Y substituting for Ba in tetragonal BaTiO3 (P4mm) (1 in 8) was studied in GGA-PBEsol, where its substitution energy equals -0.38 eV.
Within PET-OMAD-S (machine-learned potential), Ag_Au in Pd3Au2In3 (P6_3/mcm) (sublattice concentration 1/8) is found to have a substitution energy of 0.11 eV.
Ge_As in Cu3AsSSe3 (Cm) (sublattice concentration 1/4) was studied in PET-OMAD-S (machine-learned potential), where its substitution energy equals -0.95 eV.
Within r²SCAN, Sb_As in IrAsTe (P2_13) (sublattice concentration 1/8) is found to have a substitution energy of 0.37 eV.
Hf_V in Nb6VAl (Pm-3) (sublattice concentration 1/4) was studied in GGA-PBEsol, where its substitution energy equals 0.16 eV.
Within PET-OMAD-S (machine-learned potential), N_B in Pt3B2 (R-3c) (sublattice concentration 1/16) is found to have a substitution energy of 3.67 eV.
Mg_Zn (site 2 of 3) in Y2AgZn4Al3 (C222) (sublattice concentration 1/12) was studied in r²SCAN+rVV10, where its substitution energy equals 0.68 eV.
Within vdW-DF3-opt2, As_S (site 3 of 4) in Hf3NbS8 (P-3m1) (sublattice concentration 1/24) (remark: doubtful: it includes the strain energy of another functional's geometry) is found to have a substitution energy of 2.94 eV.